Calculations on a substitutional Sn impurity at the Sb site in Ba2GeSb4S10 [P42/mbc, no. 135] (Wyckoff position 8h (0.13, 0.41, 0), at the chemical potential limit most favourable to the defect) with r²SCAN+rVV10 with HSE06 band edges (remark: further charges may be stable) yield a formation energy E_f of the defect with charge +1 for a Fermi level at the top of the valence band of 0.91 eV, a formation energy E_f of the defect with charge 0 for a Fermi level at the top of the valence band of 0.85 eV and a formation energy E_f of the defect with charge -1 for a Fermi level at the top of the valence band of 1.23 eV.
With r²SCAN with HSE06 band edges, we obtain for an Ag monovacancy in Dy3AgGeS7 [P63, no. 173] (at the chemical potential limit most favorable to the defect) a formation energy ΔEf with the Fermi level at the center of the bandgap of -0.42 eV.
Calculations on the (011) surface of K4Fe2O5 [P21/c] (ending in O over K) with r²SCAN+U yield a position of filled surface states above the valence band edge of 0.52 eV, a lowest empty surface level below the bottom of the conduction band of 1.84 eV and a tensile surface stress τ averaged over in-plane directions of 0.5 N/m.
Calculations on Hf vacancy in Hf2ON2 [P1] (site 1a at 0.3 0.04 0.75, in the growth that favours it most) with r²SCAN with HSE06 band edges (remark: further charges may be stable) yield a formation energy E_f of the defect with charge +2 for a Fermi level at the top of the valence band of 4.47 eV, a formation energy E_f of the defect with charge +1 for a Fermi level at the top of the valence band of 5.88 eV, a formation energy E_f of the defect with charge 0 for a Fermi level at the top of the valence band of 7.99 eV, a formation energy E_f of the defect with charge -2 for a Fermi level at the top of the valence band of 10.36 eV and a formation energy E_f of the defect with charge -4 for a Fermi level at the top of the valence band of 12.38 eV.
With HSE06, we obtain for Sn2SeS3 [P-1] a computed Eg (monolayer) of 2.04 eV.
Calculations on a substitutional N impurity at the O site in Mg2ZnO3 [P-3m1, no. 164] (Wyckoff position 2d (1/3, 2/3, 0.83)) with r²SCAN with HSE06 band edges yield an unpaired-spin count for q = +2 of 3, an unpaired-spin count for q = +1 of 2, an unpaired-spin count for q = 0 of 1 and an unpaired-spin count for q = -1 of 0.00.
With r²SCAN with HSE06 band edges, we obtain for an interstitial H atom in KAgO [I4/mmm, no. 139] (at the chemical potential limit most favorable to the defect) a formation energy E_f of the defect with charge +1 for a Fermi level at the top of the valence band of 0.28 eV and a formation energy E_f of the defect with charge -1 for a Fermi level at the top of the valence band of 4.84 eV.
Calculations on interstitial Bi in BiScO4 [Cmmm] with r²SCAN with HSE06 band edges yield an unpaired-spin count for q = +5 of 0.00, an unpaired-spin count for q = +4 of 1 and an unpaired-spin count for q = +3 of 0.00.
With HSE06, we obtain for the (1 1 -1) facet of AgAlTeS [Cc, no. 9] (Ag-terminated, with S beneath, from the bulk band edges) an electron affinity χ of 3.5 eV.
With r²SCAN+rVV10, we obtain for Ag2MnP2S6 [C2/c, no. 15] an energy per unit area required to peel a layer from the bulk of 20.5 meV/Å^2, a layer exfoliation energy (ΔE_exf) of 64 meV per atom, an ionization potential of the 2D sheet of 5.84 eV, an electron affinity EEA of the free-standing monolayer of 3.53 eV and a single-layer thickness (outermost atoms, center to center) of 3.43 Å.
With HSE06, we obtain for the (1 0 0) facet of CuInSiS4 [I-4, no. 82] (terminated by half a layer of S, with S beneath, from the bulk band edges) an electron affinity χ of 4.5 eV.
With r²SCAN with HSE06 band edges, we obtain for Mg2Ti3O8 [P63mc, no. 186] (remark: only lower bounds) a p-type doping limit above the VBM of 2.70 eV and an n-type doping limit below the CBM of 0.09 eV.